Computed values

Compound, Space group, measured, Method, Remark, Result
triclinic Te2O3F2, P-1, -, r2SCAN+rVV10, -, highest phonon frequency 796 cm-1; highest longitudinal phonon frequency at gamma 796 cm-1; mean phonon frequency 316 cm-1; Debye temperature of the mean phonon frequency 605 K; widest phonon gap 18 cm-1; zero point energy 58.7 meV/atom
tetragonal silver(I) iodide, -, "AgI (phase not stated): Debye temperature = 134 K; AgI (β, wurtzite, P63mc): zone-centre LO phonon = 124 cm⁻¹ (single crystal, E1)", r2SCAN+rVV10, -, highest phonon frequency 139 cm-1; highest longitudinal phonon frequency at gamma 135 cm-1; mean phonon frequency 72 cm-1; Debye temperature of the mean phonon frequency 139 K; widest phonon gap 0 cm-1; zero point energy 13.4 meV/atom
monoclinic LiAlB2O5, C2/c, -, r2SCAN, -, highest phonon frequency 1563 cm-1; highest longitudinal phonon frequency at gamma 1563 cm-1; mean phonon frequency 596 cm-1; Debye temperature of the mean phonon frequency 1143 K; widest phonon gap 117 cm-1; zero point energy 110.8 meV/atom
paramelaconite (Cu4O3), -, -, r2SCAN, -, highest phonon frequency 668 cm-1; mean phonon frequency 311 cm-1; Debye temperature of the mean phonon frequency 596 K; widest phonon gap 0 cm-1; zero point energy 57.8 meV/atom; isochoric specific heat at 298 K 0.462 J/(g K)
Dy4Rh7Ge6, Im-3m, -, r2SCAN, -, highest phonon frequency 255 cm-1; mean phonon frequency 155 cm-1; Debye temperature of the mean phonon frequency 298 K; widest phonon gap 20 cm-1; zero point energy 28.9 meV/atom; isochoric specific heat at 298 K 0.223 J/(g K)
orthorhombic C2H6N4O4PRb, Fdd2, -, r2SCAN+rVV10, -, highest phonon frequency 3565 cm-1; highest longitudinal phonon frequency at gamma 3565 cm-1; mean phonon frequency 989 cm-1; Debye temperature of the mean phonon frequency 1898 K; widest phonon gap 1566 cm-1; zero point energy 184.0 meV/atom
tetragonal Sc4ZrN4, I4/m, -, r2SCAN, -, highest phonon frequency 572 cm-1; mean phonon frequency 348 cm-1; Debye temperature of the mean phonon frequency 668 K; widest phonon gap 40 cm-1; zero point energy 64.8 meV/atom; isochoric specific heat at 298 K 0.537 J/(g K)
trigonal TmAgTe2, P-3m1, -, r2SCAN+rVV10, -, highest phonon frequency 166 cm-1; highest longitudinal phonon frequency at gamma 163 cm-1; mean phonon frequency 90 cm-1; Debye temperature of the mean phonon frequency 172 K; widest phonon gap 0 cm-1; zero point energy 16.7 meV/atom
orthorhombic CdZnO2, Pmn2_1, -, r2SCAN, -, highest phonon frequency 542 cm-1; highest longitudinal phonon frequency at gamma 539 cm-1; mean phonon frequency 284 cm-1; Debye temperature of the mean phonon frequency 545 K; widest phonon gap 104 cm-1; zero point energy 52.9 meV/atom
monoclinic In2F3, C2/m, -, r2SCAN, -, highest phonon frequency 470 cm-1; highest longitudinal phonon frequency at gamma 419 cm-1; mean phonon frequency 182 cm-1; Debye temperature of the mean phonon frequency 350 K; widest phonon gap 0 cm-1; zero point energy 33.9 meV/atom
tetragonal Cu3NbO4, I-42m, -, r2SCAN, "has imaginary modes; may be too low, without LO-TO splitting", highest phonon frequency 703 cm-1
orthorhombic MgCoSnO4, Imma, -, r2SCAN+U, -, highest phonon frequency 673 cm-1; highest longitudinal phonon frequency at gamma 673 cm-1; mean phonon frequency 364 cm-1; Debye temperature of the mean phonon frequency 698 K; widest phonon gap 0 cm-1; zero point energy 67.7 meV/atom